* PdSe3Sn, P_Se (next to 3 Pd) in a sheet, substituted fraction x = 1/12: PBEsol ΔE_sub 0.34 eV
* BaCuSb (P63/mmc), (11-20) slab, 9.1 Å thick film: N12-SX valence band maximum below the vacuum level 3.36 eV
* SrAl2P2 (P63/mmc), neutral Al-on-P antisite, 40-atom cell, from the pure elements: AM05 (remark: doubtful: it includes the strain energy of another functional's geometry) formation energy 3.46 eV
* HfPbSe4Tl2 (C2/c), neutral Hf_i, 32-atom host supercell, chemical potentials taken from the elemental phases: r2SCAN formation energy 2.40 eV
* O4SnZr (C2/c), (001) slab, 7.6 Å thick film: PBEsol valence band maximum below the vacuum level 6.50 eV
* Co5Pd2 (C2/m), (100) slab, 8.4 Å thick film: MGGAC DOS within ~0.2 eV of E_F 0.791 states/eV per atom, spin polarization near the Fermi level -62.43 %, highest spin moment of any atom 2.135 μ_B
* Sc6SiSn2 (P-62m), (10-10) slab, 19.9 Å thick film: PBEsol DOS within ~0.2 eV of E_F 1.552 states/eV per atom
* FeNa2Se2 (Ibam): LAK (remark: not the ground state) highest spin moment of any atom 3.421 μ_B